DFT results

- gas-phase dissociative ionization e⁻ + B(OiPr)2 → B(OiPr) + OiPr⁺ (rearranged) + 2 e⁻: PBE0-D3(BJ)//ωB97X-D3(BJ) (remark: not checked against measurements) thermochemical reaction threshold ΔE(0 K) 9.45 eV
- gas-phase ion-pair formation e⁻ + BiPh → Bi⁺ + Ph⁻ + e⁻: CCSD(T)//ωB97X-D3(BJ) (remark: not checked against measurements; an atom's spin-orbit lowering may be too small) thermochemical reaction threshold ΔE(0 K) 8.36 eV